DFT results

At the HSE06 level, cubic intermetallic NiCu3 (space group No. 221) shows a V/N of 11.5 Å³ per atom. According to r2SCAN, tetragonal intermetallic Ti3Rh2Pd (space group No. 123) has a DOS near EF (about ±0.2 eV) of 0.812 states/eV per atom, a spin polarization near the Fermi level of 22.35 %, a largest on-site spin moment of 0.735 Bohr magnetons, a free-carrier plasma energy averaged over all directions of 3.999 eV, a Drude ħω_p (ab-plane component) of 4.310 eV and a bare c-axis plasma frequency ωp,c of 3.290 eV.